Calculations on GaIn2NAs2 (Imm2, orthorhombic) with HSE06 yield a density of states within about 0.2 eV of the Fermi level of 0.040 states/eV per atom.

With r²SCAN, we obtain for ErTeF (P4/nmm, tetragonal) a volume of 21.0 Å³/atom.

With MS0, we obtain for V2WZr (Fm-3m, cubic) a calculated band gap of 0.00 eV.

With HSE06, we obtain for In2SnBi2 (C2/m) (+0.5% biaxial strain in the (100) plane) (remark: doubtful) a density of states within about 0.2 eV of the Fermi level of 0.387 states/eV per atom.

With HSE06, we obtain for Cu3Ti (Pm-3m, cubic) a net magnetic moment of 0.61 μB/atom.

With HSEsol+SOC, we obtain for Zn7S6Se (R3m, rhombohedral) a calculated smallest direct gap of 2.478 eV.

Calculations on rock-salt MgTe (at 0.5 GPa) with HSE06 yield a calculated smallest direct gap of 3.066 eV. Experimentally, MgTe (zincblende, F-43m) at ambient pressure has a band gap of 3.4 eV (direct, low temperature).

With PET-OMAD-S (machine-learned potential), we obtain for SnZn4S3Se2 (Imm2, orthorhombic) a formation energy of -0.46 eV/atom.

Calculations on RhFeHf2 (P4/mmm, tetragonal) with PBEsol yield a lowest optical phonon at the zone centre (negative if imaginary) of 81.25 cm⁻¹.

Calculations on SiAsS (P-1) (+2.4% uniaxial strain along [100]) with HSE06+D3 yield a calculated band gap of 1.90 eV.

With SevenNet-l3i5 (machine-learned potential), we obtain for CuBa2LiO4 (P4/mmm, tetragonal) a formation energy of -1.82 eV/atom.

Calculations on ordered Zn0.5Cd0.5Ga2O4 (C2/m, monoclinic) with HSE06 yield a calculated band gap of 2.72 eV.

Calculations on YHf2Rh3 (P4/mmm) with r²SCAN yield a formation energy of -0.92 eV/atom.

With r²SCAN, we obtain for Rb2TeBr4I2 (I4/m, tetragonal) a hole mass (harmonic mean over directions) of 1.182 m_e.

Calculations on Cd4SnS5 (I4/mmm) (at 1 GPa) with r²SCAN yield a volume of 20.8 Å³/atom.

With r2SCAN+D3(BJ)-ATM, we obtain for ordered RbKSe0.25S0.75 (Pm, monoclinic) a hole mass (harmonic mean over directions) of 1.726 m_e and an energy of mixing from RbKS and RbKSe in the Pnma structure of 1.926 meV/atom.

Calculations on Al4CdAs4Se (R3m, rhombohedral) with LDA yield a mean electron effective mass of 0.10 m_e.

With r²SCAN, we obtain for ordered Sr3Si0.5Ge0.5O (Imm2, orthorhombic) (at 1 GPa) a lowest optical phonon at the zone centre (negative if imaginary) of 10.62 cm⁻¹.

Calculations on BiTaNa2O6 (R3, rhombohedral) (at 2 GPa) with PET-MAD-S 1.6 (machine-learned potential) yield a volume of 12.2 Å³/atom.

Calculations on KCoTe2 (R3m) with PBEsol yield an elastic constant C44 of 20.19 GPa, a Poisson's ratio (Hill average) of 0.266, a longitudinal speed of sound in a polycrystal of 3.731 km/s, a transverse speed of sound in a polycrystal of 2.107 km/s and an elastic Debye temperature of 236.9 K.

Calculations on SrCu2O4 (Pmna) with r²SCAN (remark: doubtful: two programs disagree under PBEsol) yield a hole mass (harmonic mean over directions) of 2.046 m_e.

With PBEsol, we obtain for Sr3S2Te (P-3m1, trigonal) a lowest optical phonon at the zone centre (negative if imaginary) of 76.93 cm⁻¹, a mean electronic relative permittivity of 5.500 and a long-wavelength refractive index (mean over directions) of 2.345.

With HSE06, we obtain for Al3Ga2Sb2As3 (Cm) (+0.5% biaxial strain in the (001) plane) a volume of 25.4 Å³/atom.

With v2-sregTM, we obtain for ordered Ca5Mg0.5Cd0.5 (I4/mmm, tetragonal) a density of states within about 0.4 eV of the Fermi level of 1.008 states/eV per atom.

With PBEsol, we obtain for Ti5SiMo2Ru4 (I4/mmm, tetragonal) a bulk modulus of 224 GPa.

Calculations on RbCl2F (P4/mmm) with PBEsol (remark: doubtful: two programs disagree under PBEsol) yield a static dielectric constant of 32.8.

With MACE-MPA-0 (machine-learned potential), we obtain for Hf2S (P6_3/mmc, hexagonal) (+1.5% biaxial strain in the (0001) plane) an energy relative to the unstrained cell of 8.870 meV/atom and a mean in-plane stress, positive in tension of 4.659 GPa.

Calculations on Ir3Ru (Pmmm, orthorhombic) with HISS yield a density of states within about 0.2 eV of the Fermi level of 0.617 states/eV per atom and a mean Fermi velocity of 7.517 10⁵ m/s.

With rev-vdW-DF2, we obtain for TeS2 (C2, monoclinic) (+2.4% biaxial strain in the (100) plane) (remark: doubtful: it relaxed to a cell whose proportions differ from the given one's by over 8%) an energy relative to the unstrained cell of 4.365 meV/atom and a mean in-plane stress, positive in tension of 1.166 GPa.

With Stillinger-Weber (force field), we obtain for ordered Cd0.8Zn0.2S0.8Se0.2 (R3m, rhombohedral) a volume of 24.4 Å³/atom.

Calculations on GaZn2AgBa (Imm2, orthorhombic) (at 1 GPa) with PET-OMAD-S (machine-learned potential) (remark: without LO-TO splitting) yield a highest zone-center phonon frequency of 181 cm-1.

Calculations on Al2CaGe2O8 (P-3, trigonal) with PBEsol+D3 yield a calculated band gap of 3.58 eV.